At the LDA level, hcp Cu (space group P63/mmc) (+2% biaxial strain in the (0001) plane, other dimensions held) (remark: doubtful) shows an elastic strain energy of 10.82 meV atom⁻¹.

At the SevenNet-l3i5 (machine-learned potential) level, Sn$_{8}$AuSb (space group C222, orthorhombic) (biaxial ε$_{∥}$ = +1.5%, (010) plane) shows a V/N of 28 Å³/atom.

At the r²SCAN+D3(BJ) level, ordered Ge$_{0.2}$Si$_{0.8}$C (space group I$\bar{4}$m2, tetragonal) (-2.4% strain applied along the [110] axis) shows an electron effective mass of 0.30 m_e.

According to PBE0@PBE, ordered SnS$_{1.5}$Se$_{0.5}$ (space group P3m1, trigonal) (+1% (0001) biaxial strain, out-of-plane dimension fixed) has a calculated lowest direct band-gap energy E$_{dir}$ of 2.493 eV.